Within LDA, the tungsten chromium nitride W2CrN3 (P-6m2, #187) (under an applied pressure of 4 GPa) is found to have a mean density of states in a window of roughly ±0.2 eV centred on EF of 0.627 states/eV per atom.